crystal & system & functional & remark & IE_v [eV] & first adiabatic ionization energy [eV] & vertical EA [eV] & electron affinity (adiabatic) [eV] & vertical detachment energy (VDE) of the anion [eV] \\
\hline
gaseous InCl(OH)2 & name: chlorodihydroxoindium & r2SCAN-D4//ωB97X-D3(BJ) & not checked against measurements & 10.66 & 10.34 & 0.72 & 1.82 & 2.87 \\